DFT results

With RPBE ΔSCF on r2SCAN+rVV10 geometries, we obtain for a surface Co atom (bonded to 9 Co, and to Cl and Hf of the adsorbate; 0.1 Å above the adsorbate-free surface's top heavy atom; one of 2 alike) beside intact adsorbed HfCl4 on bare Co(0001) (coverage 1.19 per nm²) (remark: its lab check passed, but had no case like this; its calibration, in a metal, may not carry over; about the mean of a spin-split line) a BE(Co 2p3/2) relative to the Fermi edge with single-line experimental calibration of 778.12 eV.